With r2SCAN, we obtain for the (11-20) surface of FeCoNi in P3m1 (4.9 Å film) a work function Φ of 4.35 eV.
With r2SCAN, we obtain for an In-on-Cd substitution (In_{Cd}) in SnCdF₆ in R-3 (sublattice concentration 1/4) (remark: doubtful) a unit cell dimension a of 5.248 angstrom and a relative change in volume per atom of 0.656 %.
With r2SCAN, we obtain for a (100)-oriented slab of WP (~9 Å thick, outermost P replaced by Sb) a work function Φ of 4.86 eV.
With PBEsol, we obtain for Si₂GeO₆ in C222 a density of 2.836 g/cm3, an average nearest-neighbor distance ⟨dNN⟩ of 1.629 angstrom, a unit cell dimension a of 5.140 angstrom, a lattice parameter b of 9.043 angstrom, a cell parameter along the c axis of 5.664 angstrom and an average distance d_avg from Si to the 4 nearest atoms of 1.616 angstrom.